{"formula": "F dopant at the O site of amorphous In-Zn-O with cation ratio In:Zn = 1:3", "xc": "HSE06 (relaxed in HSE06)", "remark": "a learned potential made the glass; not checked against measurements; the sites that gave a value needn't be typical; some of the neutral vacancies are shallow in r2SCAN, and may ionise in a larger cell", "standard deviation over sites of the Fermi level, counted upwards from the conduction band minimum, at which the ion takes two electrons and parts into a neutral O vacancy and a distant ion (charge +1) [eV]": 0.17}
{"formula": "F on O's site in amorphous In-Zn oxide (In:Zn = 1:5)", "xc": "HSE06 (relaxed in HSE06)", "remark": "a learned potential made the glass; not checked against measurements; the sites that gave a value needn't be typical; some of the neutral vacancies are shallow in r2SCAN, and may ionise in a larger cell", "standard deviation over sites of the Fermi level, counted upwards from the conduction band minimum, at which the ion takes two electrons and parts into a neutral O vacancy and a distant ion (charge +1) [eV]": 0.28}
{"formula": "a-InGaZnO (In:Ga:Zn = 1:3:2) with one O atom replaced by Cl", "xc": "HSE06 (relaxed in HSE06)", "remark": "a learned potential made the glass; not checked against measurements", "standard deviation over sites of the Fermi level, counted upwards from the conduction band minimum, at which the ion takes two electrons and parts into a neutral O vacancy and a distant ion (charge +1) [eV]": 0.26}